First-principles data

When the point defect V<sub>Ga</sub><sup>0</sup> (site 2 of 3) in Ga3 In2 Sb5 in #8 (30-atom simulation cell) is calculated with PBE, the average outward relaxation of the first-neighbor shell around the defect is -0.331 Å and the largest host-atom relaxation distance is 0.773 Å. When the point defect V<sub>S</sub><sup>0</sup> (site 1 of 2) in 3R-molybdenum disulfide in #160 (+1.5% biaxial strain in the (0001) plane, 36-atom supercell) is calculated with HSE06@PBE, the computed energy separation between the highest filled and lowest empty states is 0.707 eV. When the (0 1 0) face of Mo2 W3 in #69 (film thickness 4.5 Å) is calculated with optB88-vdW, the density of states within about 0.2 eV of the Fermi energy is 0.911 states/eV per atom. We ran rSCAN on the (1 1 0) face of α-germanium (4.0 Å layer with hydrogen surface passivation) and found that its computed minimum direct band gap is 2.378 eV. When the point defect Se<sub>Cl</sub> in matlockite-type SrFCl in #129 (1 of 8 replaced) is calculated with r2SCAN, the net spin magnetisation per cell is 0.998 μ_B and the highest spin magnetic moment among all atomic sites is 0.505 μ_B. When Bi substituting for Sn (site 2 of 2) in Sn3GeO8 in Immm (1 in 6) is calculated with LDA (remark: doubtful), the net spin magnetisation per cell is 0.000 μ_B and the highest spin magnetic moment among all atomic sites is 0.000 μ_B. We ran LAK on a sheet of GaSe and found that its computed E<sub>g</sub> is 2.95 eV. When the (1 0 0) face of Rh2 Ru5 in #12 (film thickness 8.8 Å) is calculated with r2SCAN+SOC (remark: doubtful: it includes the strain energy of another functional's geometry), the surface energy γ is 2.85 J/m². When Hf2 S2 Se4 Zr1 in #8 is calculated with HSE06@PBE, the computed E<sub>g</sub> is 1.21 eV. We ran PBE on the point defect Li<sub>i</sub><sup>0</sup> in Ba<sub>2</sub>CaWO<sub>6</sub> (barium calcium tungstate) in #87 (30-atom supercell, referenced to the pure elements) (remark: doubtful: it includes the strain energy of another functional's geometry) and found that its formation energy is 1.57 eV. When Ga2Al2Se5S in Cm is calculated with PBEsol, the formation energy from the elements is -0.66 eV atom⁻¹. We ran HSEsol on the (11-20) surface of ScCuS2 in P3m1 (7.4 Å film) and found that its IP is 5.73 eV.